DFT results

## Zn₇Cu₅ (C2/m)
r2SCAN meta-GGA results
R at λ = 450 nm: 60 %
R at λ = 550 nm: 59 %
R at λ = 633 nm: 76 %
R at λ = 650 nm: 79 %

## RhAgF₆ (Fm-3m)
r2SCAN meta-GGA results
distance between the nearest rhodium and fluorine atoms: 1.89 Å
distance between the nearest silver and fluorine atoms: 2.30 Å

## ScTi2Ru3 (P4/mmm)
r2SCAN meta-GGA results
L*: 79
CIELAB a* (+ red, − green): 4
yellowness (b*): -2
colour coordinate C* (CIELAB): 5

## C₁₈H₁₄F₂N₂Si (P-1)
r²SCAN+rVV10 results
energy above the hull (EAH): 256 meV per atom
energy of cohesion: 5.25 eV atom⁻¹
mass per unit volume: 1.46 g/cm³

## AlZnPd₄Hf₂ (P-3m1)
r2SCAN meta-GGA results
average Bader volume of Hf: 14.1 Å³
average Bader volume of Pd: 21.1 Å³
average Bader volume of Zn: 13.4 Å³
average Bader volume of Al: 8.2 Å³

## AgEuAs (P6₃/mmc)
r2SCAN meta-GGA results
interband imaginary permittivity ε″ at 3 eV: 16
interband imaginary permittivity ε″ at 5 eV: 7.6

## YSb₅O₁₂ (R-3m)
r2SCAN meta-GGA results
average Bader volume of Y: 12.7 Å³
average Bader volume of Sb: 13.8 Å³
average Bader volume of O: 13.5 Å³

## Cu3Se2S (Cc)
r2SCAN meta-GGA results
distance between the nearest copper and sulfur atoms: 2.22 Å
distance between the nearest copper and selenium atoms: 2.36 Å

## Ga₂Pt₄ScY (P-6m2)
r2SCAN meta-GGA results
V_zz at the Ga nucleus: 8.73 ×10²¹ V/m²
asymmetry parameter η of the Ga EFG tensor: 0.00
Ga quadrupolar coupling constant C_Q (absolute value): 36.1 MHz
highest Ga NQR frequency: 18.1 MHz

## Fe₄Hf₂ScSi₄ (C2/m)
r2SCAN meta-GGA results
atomic volume: 14.6 A^3/atom

## C₁₂H₁₉NO₆ (P2₁)
r²SCAN+rVV10 results
atomic volume: 8.2 A^3/atom

## CsNi(SeO4)2 (R-3)
r²SCAN+U results
CBM effective mass: 8.50 mₑ